[r²SCAN] MgZn2-type ScRe2: formation enthalpy = -0.39 eV/atom
[HSE06] ScCu2Al3 [P6/mmm]: formation enthalpy = -0.37 eV/atom
[vdW-DF2] Ba2Al [C2/m] (remark: doubtful: it includes the strain energy of another functional's geometry): formation enthalpy = -0.16 eV/atom
[PBEsol] UGeTe [I4/mmm]: formation enthalpy = -0.45 eV/atom
[PET-OMAD-S (machine-learned potential)] irarsite (IrAsS) [P213]: formation enthalpy = -0.63 eV/atom
[SOGGA] Ti4CO [I41md] (remark: doubtful: it includes the strain energy of another functional's geometry): formation enthalpy = -1.35 eV/atom
[r²SCAN] Fe3Co2Ni3B4 [Cm] (remark: doubtful: it includes the strain energy of another functional's geometry): formation enthalpy = -0.22 eV/atom
[AM05] In2Ga3AlP4Sb2 [Cm] (remark: doubtful: it includes the strain energy of another functional's geometry): formation enthalpy = -0.20 eV/atom
[TM] zinc metatitanate (ZnTiO3) [P-1] (remark: doubtful: it includes the strain energy of another functional's geometry): formation enthalpy = -2.29 eV/atom; vs experiment: ZnTiO3 (R-3): formation enthalpy = -309.1 kcal/mol, or -2.681 eV/atom (298 K)
[r²SCAN+rVV10] Hf3TiS4Se4 [Cm], sheet, 1 layer: formation enthalpy = -1.56 eV/atom
[HSE06] IrNi5Zn6 [Cmmm] (remark: doubtful: it includes the strain energy of another functional's geometry): formation enthalpy = -0.27 eV/atom
[PBEsol] ordered HgS0.25Se0.75 [Amm2]: formation enthalpy = -0.23 eV/atom
[LDA] La5NiTe2 [Pbam] (remark: doubtful: it includes the strain energy of another functional's geometry): formation enthalpy = -0.83 eV/atom
[MS-PBEl] CaPb2 [Pnma] (remark: doubtful: it includes the strain energy of another functional's geometry): formation enthalpy = -0.39 eV/atom
[MS-B86bl] HfTaSe2Te2 [C2/m], two-dimensional crystal, 1L (remark: doubtful: it includes the strain energy of another functional's geometry): formation enthalpy = -0.78 eV/atom
[WC] LaYAgCu [F-43m] (remark: doubtful: it includes the strain energy of another functional's geometry): formation enthalpy = -0.20 eV/atom
[HSE06] V4WRu [Cmmm] (remark: doubtful: it includes the strain energy of another functional's geometry): formation enthalpy = -0.31 eV/atom
[PBEsol] Ba2AgIn2 [C2/m]: formation enthalpy = -0.40 eV/atom
[MS0] Ti8GaC4 [I4/m] (remark: doubtful: it includes the strain energy of another functional's geometry): formation enthalpy = -0.69 eV/atom
[r²SCAN] CaNbIr2Al [I-4m2]: formation enthalpy = -0.73 eV/atom
[r²SCAN] CsMgInAs2 [C2/m]: formation enthalpy = -0.68 eV/atom
[r²SCAN] Fe13Co2Ir [P4/mmm]: formation enthalpy = -0.11 eV/atom
[SevenNet-0 (machine-learned potential)] Au2Ag2SnBi [I4mm]: formation enthalpy = -0.08 eV/atom
[PBEsol] SrNb2O6 [P-31m]: formation enthalpy = -2.94 eV/atom